* B solute at the Σ5 (210)[001] STGB in bcc Mo, substituting for Mo, 1.13 solute atoms per nm²: LAK + Landauer transport (remark: the same calculation in r2SCAN missed its lab check on pure metals' clean boundaries; the solute changed the boundary's structure; may not be converged) excess specific resistance relative to the clean boundary -0.078 fΩ m², resistance-area product 0.914 fΩ m², mean reflection coefficient for electrons 51.6 %, G/A (Landauer) 0.5646 ×10¹⁵ S/m²
* the gas-phase reaction Co(CF3)(CO)4 → Co(CO)4 + CF3: a collision-limit estimate on CCSD(T)//PBE0-D3(BJ) (remark: not checked against measurements; a large T1 diagnostic) log₁₀ of the upper-bound high-pressure-limit rate coefficient in s⁻¹ at 200 °C -5.0, log₁₀ of the upper-bound high-pressure-limit rate coefficient in s⁻¹ at 300 °C -0.6, log₁₀ of the upper-bound high-pressure-limit rate coefficient in s⁻¹ at 400 °C 2.5
* surface-hydroxylated hexagonal La2O3(0001) with a rearranged, OH-bearing structure, after adsorption of 0.8 × 10¹⁴ HCl molecules/cm², 1.20 nm² cell: r²SCAN+rVV10 mean Bader charge per added hydrogen atom bonded to 1 O 0.57 e, mean bonded H-O interatomic distance, added H attached to 1 O 0.968 angstrom
* IGZO (ZnInGaO4) (space group R3m), Sr dopant on an In site (Sr_In): DD-RSH-CAM Sr–O nearest-neighbour bond length for charge +1 2.29 angstrom, off-center distance of the Sr dopant, charge state +1 0.65 angstrom, Sr–O nearest-neighbour bond length for charge 0 2.33 angstrom, off-center distance of the Sr dopant, charge state 0 0.05 angstrom, Sr–O nearest-neighbour bond length for charge -1 2.40 angstrom, off-center distance of the Sr dopant, charge state -1 0.02 angstrom
* trigonal Te (space group P3121), interstitial Ru: DD-RSH-CAM (remark: a lower state may be missing; a charge may not be stable; this method missed its lab check) q_max (stable charge states) 2 e, lowest stable net charge -1 e
* the gas-phase ligand exchange GeCl4 + AlI3 → GeCl3I + AlClI2: ωB97M-V//ωB97X-D3(BJ) ratio of the Eckart tunneling-corrected to the uncorrected rate constant for the highest TS at 100 °C 1, ratio of the Eckart tunneling-corrected to the uncorrected rate constant for the highest TS at 200 °C 1, ratio of the Eckart tunneling-corrected to the uncorrected rate constant for the highest TS at 300 °C 1, ratio of the Eckart tunneling-corrected to the uncorrected rate constant for the highest TS at 400 °C 1
* splitting of chemisorbed CHOH into adsorbed HCO and a hydrogen adatom on Al-terminated Al3Ta(110): harmonic transition-state theory on r²SCAN+rVV10//rev-vdW-DF2 (remark: the same calculation in rev-vdW-DF2 missed its lab check on barriers) 200 °C forward rate constant, log10(k/s⁻¹) 4.0, 300 °C forward rate constant, log10(k/s⁻¹) 5.6, 400 °C forward rate constant, log10(k/s⁻¹) 6.7
* a-SiO2 slab with a surface OH concentration of 4.1 per nm², reaction O-H* + SiMe3(NHSiMe3) → O-SiMe2(NHSiMe3)* + CH4 (first ligand exchange), 1.45 nm² cell: rev-vdW-DF2//r²SCAN+rVV10 (remark: not checked against measurements; one patch of a glass that a learned potential made) pre-reaction adsorption energy (negative = energetically favorable) -1.19 eV, energy of reaction ΔEr (reactants and products both separated) -1.78 eV, reaction energy from separated reactants to separated products at the most favorable site found -2.14 eV, reaction energy from isolated reactants to adsorbed products (before desorption) -2.02 eV, energy of desorption of the volatile reaction product 0.24 eV